First-principles data

When Ba3Al2N4 (No. 15) (absolute temperature 600 K) is calculated with r2SCAN, the 50% quantile of the κ_L-weighted phonon frequency distribution for a 100 nm grain size is 90 cm⁻¹ and the 90% quantile of the κ_L-weighted phonon frequency distribution for a 100 nm grain size is 453 cm⁻¹. We ran r2SCAN+rVV10 on ZrOTe (No. 129) (absolute temperature 300 K) and found that its 50% quantile of the κ_L-weighted phonon frequency distribution for a 100 nm grain size is 84 cm⁻¹ and its 90% quantile of the κ_L-weighted phonon frequency distribution for a 100 nm grain size is 438 cm⁻¹. When orthorhombic LaBO3 (absolute temperature 300 K) is calculated with r2SCAN, the 50% quantile of the κ_L-weighted phonon frequency distribution for a 100 nm grain size is 78 cm⁻¹ and the 90% quantile of the κ_L-weighted phonon frequency distribution for a 100 nm grain size is 227 cm⁻¹. We ran r2SCAN on Er3O2F5 (No. 62) (absolute temperature 300 K) and found that its 50% quantile of the κ_L-weighted phonon frequency distribution for a 100 nm grain size is 65 cm⁻¹ and its 90% quantile of the κ_L-weighted phonon frequency distribution for a 100 nm grain size is 185 cm⁻¹. When Ba3Fe2O6 (No. 139) (absolute temperature 300 K) is calculated with r2SCAN+U, the 50% quantile of the κ_L-weighted phonon frequency distribution for a 100 nm grain size is 73 cm⁻¹ and the 90% quantile of the κ_L-weighted phonon frequency distribution for a 100 nm grain size is 321 cm⁻¹. When CoNi7Si8 (No. 2) (absolute temperature 300 K) is calculated with r2SCAN, the 50% quantile of the κ_L-weighted phonon frequency distribution for a 100 nm grain size is 98 cm⁻¹ and the 90% quantile of the κ_L-weighted phonon frequency distribution for a 100 nm grain size is 174 cm⁻¹. We ran r2SCAN on Na2PdF4 (No. 14) (absolute temperature 300 K) and found that its 50% quantile of the κ_L-weighted phonon frequency distribution for a 100 nm grain size is 54 cm⁻¹ and its 90% quantile of the κ_L-weighted phonon frequency distribution for a 100 nm grain size is 172 cm⁻¹. When CoGeF6 (R-3) (at 600 K) is calculated with r2SCAN+U, the 50% quantile of the κ_L-weighted phonon frequency distribution for a 100 nm grain size is 69 cm⁻¹ and the 90% quantile of the κ_L-weighted phonon frequency distribution for a 100 nm grain size is 216 cm⁻¹. When Y2MgTe4 (C2/m) (at 600 K) is calculated with r2SCAN+rVV10, the 50% quantile of the κ_L-weighted phonon frequency distribution for a 100 nm grain size is 43 cm⁻¹ and the 90% quantile of the κ_L-weighted phonon frequency distribution for a 100 nm grain size is 101 cm⁻¹. We ran r2SCAN+rVV10 on ordered FeSe0.5S0.5 (No. 99) (absolute temperature 600 K) and found that its 50% quantile of the κ_L-weighted phonon frequency distribution for a 100 nm grain size is 52 cm⁻¹ and its 90% quantile of the κ_L-weighted phonon frequency distribution for a 100 nm grain size is 149 cm⁻¹. We ran r2SCAN+U on CaMg2VF8 (No. 65) (absolute temperature 600 K) and found that its 50% quantile of the κ_L-weighted phonon frequency distribution for a 100 nm grain size is 120 cm⁻¹ and its 90% quantile of the κ_L-weighted phonon frequency distribution for a 100 nm grain size is 299 cm⁻¹. When K4CoO4 (No. 137) (absolute temperature 300 K) is calculated with r2SCAN+U, the 50% quantile of the κ_L-weighted phonon frequency distribution for a 100 nm grain size is 51 cm⁻¹ and the 90% quantile of the κ_L-weighted phonon frequency distribution for a 100 nm grain size is 151 cm⁻¹. When BaRu2O6 (No. 162) (absolute temperature 300 K) is calculated with r2SCAN, the 50% quantile of the κ_L-weighted phonon frequency distribution for a 100 nm grain size is 83 cm⁻¹ and the 90% quantile of the κ_L-weighted phonon frequency distribution for a 100 nm grain size is 283 cm⁻¹. We ran r2SCAN+rVV10 on CrNbS5 (No. 11) (absolute temperature 600 K) and found that its 50% quantile of the κ_L-weighted phonon frequency distribution for a 100 nm grain size is 80 cm⁻¹ and its 90% quantile of the κ_L-weighted phonon frequency distribution for a 100 nm grain size is 164 cm⁻¹. We ran r2SCAN on Au3ScO6 (P-1) (at 300 K) and found that its 50% quantile of the κ_L-weighted phonon frequency distribution for a 100 nm grain size is 73 cm⁻¹ and its 90% quantile of the κ_L-weighted phonon frequency distribution for a 100 nm grain size is 182 cm⁻¹. When CuGa2AsSe2 (No. 119) (absolute temperature 300 K) is calculated with r2SCAN, the 50% quantile of the κ_L-weighted phonon frequency distribution for a 100 nm grain size is 65 cm⁻¹ and the 90% quantile of the κ_L-weighted phonon frequency distribution for a 100 nm grain size is 113 cm⁻¹.